First-principles data

| Formula | Case | Theory | Remark | Total ionisation cross section σ_ion for 100 eV electrons [Å²] | Total ionisation cross section σ_ion for 200 eV electrons [Å²] | Total ionisation cross section σ_ion for 500 eV electrons [Å²] | Total ionisation cross section σ_ion for 1000 eV electrons [Å²] |
|---|---|---|---|---|---|---|---|
| gaseous Ge(iPr)Cl3 | name: trichloro(isopropyl)germane | binary-encounter-Bethe (BEB) theory on G0W0 levels//ωB97X-D3(BJ) | not checked against measurements | 20.8 | 16.1 | 9.20 | 5.51 |
| gaseous IrF3(OH) | name: trifluoro(hydroxo)iridium | binary-encounter-Bethe (BEB) theory on G0W0 levels//ωB97X-D3(BJ) | not checked against measurements | 10.6 | 9.49 | 6.17 | 3.90 |
| gaseous SnH2(OH)2 | name: dihydridodihydroxotin | binary-encounter-Bethe (BEB) theory on G0W0 levels//ωB97X-D3(BJ) | not checked against measurements | 8.32 | 6.76 | 4.04 | 2.47 |
| gaseous SiMe3(OH) | name: hydroxytrimethylsilane | binary-encounter-Bethe (BEB) theory on G0W0 levels//ωB97X-D3(BJ) | not checked against measurements | 14.3 | 11.3 | 6.60 | 3.99 |
| gaseous BH3(OMe2) | name: (dimethyl ether)trihydridoboron | binary-encounter-Bethe (BEB) theory on G0W0 levels//ωB97X-D3(BJ) | not checked against measurements | 10.7 | 8.52 | 5.01 | 3.04 |
| gaseous GaH2(OEt) | name: ethoxodihydridogallium | binary-encounter-Bethe (BEB) theory on G0W0 levels//ωB97X-D3(BJ) | not checked against measurements | 11.3 | 9.33 | 5.77 | 3.62 |
| gaseous i-Si4H10 | name: isotetrasilane | binary-encounter-Bethe (BEB) theory on G0W0 levels//ωB97X-D3(BJ) | not checked against measurements | 16.6 | 12.0 | 6.58 | 3.87 |
| gaseous Sb(NCO)3 | name: tris(isocyanato)antimony | binary-encounter-Bethe (BEB) theory on Hartree-Fock orbitals with an ωB97M-V threshold | not checked against measurements | 14.8 | 12.5 | 7.74 | 4.80 |
| gaseous TaHCl4 | name: tetrachlorohydridotantalum | binary-encounter-Bethe (BEB) theory on G0W0 levels//ωB97X-D3(BJ) | not checked against measurements | 17.4 | 13.5 | 7.73 | 4.64 |
| gaseous SiMe3(CF3) | name: trimethyl(trifluoromethyl)silane | binary-encounter-Bethe (BEB) theory on G0W0 levels//ωB97X-D3(BJ) | not checked against measurements | 16.9 | 14.1 | 8.60 | 5.31 |
| gaseous SiF3(OiPr) | name: trifluoro(isopropoxy)silane | binary-encounter-Bethe (BEB) theory on G0W0 levels//ωB97X-D3(BJ) | not checked against measurements | 15.0 | 12.8 | 8.01 | 4.99 |
| gaseous Si(vinyl)F3 | name: trifluoro(vinyl)silane | binary-encounter-Bethe (BEB) theory on G0W0 levels//ωB97X-D3(BJ) | not checked against measurements | 10.2 | 8.84 | 5.58 | 3.48 |
| gaseous CFBr | name: bromofluoromethylene | binary-encounter-Bethe (BEB) theory on G0W0 levels//ωB97X-D3(BJ) | not checked against measurements | 6.71 | 5.42 | 3.24 | 1.98 |
| gaseous BF2Br | name: bromodifluoroborane | binary-encounter-Bethe (BEB) theory on G0W0 levels//ωB97X-D3(BJ) | not checked against measurements | 7.34 | 6.16 | 3.81 | 2.36 |
| gaseous Hf(OMe)3(OSiMe3) | name: trimethoxo(trimethylsiloxo)hafnium | binary-encounter-Bethe (BEB) theory on G0W0 levels//ωB97X-D3(BJ) | not checked against measurements | 33.2 | 26.7 | 15.9 | 9.66 |
| gaseous MgH(OH) | name: hydrido(hydroxo)magnesium | binary-encounter-Bethe (BEB) theory on G0W0 levels//ωB97X-D3(BJ) | not checked against measurements | 5.22 | 4.06 | 2.36 | 1.43 |
| gaseous ZrCl2(NH2)2 | name: diamidodichlorozirconium | binary-encounter-Bethe (BEB) theory on G0W0 levels//ωB97X-D3(BJ) | not checked against measurements | 16.6 | 13.0 | 7.56 | 4.56 |
| gaseous CHFClBr | name: bromochlorofluoromethane | binary-encounter-Bethe (BEB) theory on G0W0 levels//ωB97X-D3(BJ) | not checked against measurements | 10.1 | 8.12 | 4.81 | 2.92 |
| gaseous AlCl2Br | name: bromodichloroaluminium | binary-encounter-Bethe (BEB) theory on G0W0 levels//ωB97X-D3(BJ) | not checked against measurements | 12.4 | 9.38 | 5.27 | 3.14 |
| gaseous TiCl3(NCO) | name: trichloro(isocyanato)titanium | binary-encounter-Bethe (BEB) theory on G0W0 levels//ωB97X-D3(BJ) | not checked against measurements | 17.2 | 13.8 | 8.21 | 5.00 |
| gaseous MnCl3 | name: manganese trichloride | binary-encounter-Bethe (BEB) theory on G0W0 levels//ωB97X-D3(BJ) | not checked against measurements | 12.8 | 10.3 | 6.16 | 3.77 |
| gaseous Zr(OH)4 | name: tetrahydroxozirconium | binary-encounter-Bethe (BEB) theory on G0W0 levels//ωB97X-D3(BJ) | not checked against measurements | 13.0 | 11.0 | 6.79 | 4.20 |
| gaseous ScCl3 | name: scandium trichloride | binary-encounter-Bethe (BEB) theory on G0W0 levels//ωB97X-D3(BJ) | not checked against measurements | 13.0 | 10.1 | 5.80 | 3.48 |
| gaseous CuFCl | name: chlorofluorocopper | binary-encounter-Bethe (BEB) theory on G0W0 levels//ωB97X-D3(BJ) | not checked against measurements | 7.40 | 6.57 | 4.37 | 2.83 |
| gaseous ZnH(vinyl) | name: hydrido(vinyl)zinc | binary-encounter-Bethe (BEB) theory on G0W0 levels//ωB97X-D3(BJ) | not checked against measurements | 8.51 | 7.13 | 4.55 | 2.90 |
| gaseous GaCl3(SMe2) | name: trichloro(dimethyl sulfide)gallium | binary-encounter-Bethe (BEB) theory on G0W0 levels//ωB97X-D3(BJ) | not checked against measurements | 21.6 | 17.0 | 10.0 | 6.15 |
| gaseous SiHBr3 | name: tribromosilane | binary-encounter-Bethe (BEB) theory on G0W0 levels//ωB97X-D3(BJ) | not checked against measurements | 14.7 | 10.9 | 6.04 | 3.57 |
| gaseous ZrCl4(NMe3) | name: tetrachloro(trimethylamine)zirconium | binary-encounter-Bethe (BEB) theory on G0W0 levels//ωB97X-D3(BJ) | not checked against measurements | 28.1 | 21.9 | 12.7 | 7.63 |
| gaseous Hf(SH)4 | name: tetrakis(sulfanyl)hafnium | binary-encounter-Bethe (BEB) theory on G0W0 levels//ωB97X-D3(BJ) | not checked against measurements | 19.9 | 14.9 | 8.32 | 4.94 |
| gaseous AsOI | name: iodooxoarsenic | binary-encounter-Bethe (BEB) theory on G0W0 levels//ωB97X-D3(BJ) | not checked against measurements | 9.83 | 7.48 | 4.26 | 2.54 |
| gaseous SeO2 | name: selenium dioxide | binary-encounter-Bethe (BEB) theory on G0W0 levels//ωB97X-D3(BJ) | not checked against measurements | 6.40 | 5.37 | 3.29 | 2.03 |
| gaseous NbF5(thf) | name: pentafluoro(tetrahydrofuran)niobium | binary-encounter-Bethe (BEB) theory on Hartree-Fock orbitals with an ωB97M-V threshold | not checked against measurements | 17.7 | 15.7 | 10.1 | 6.37 |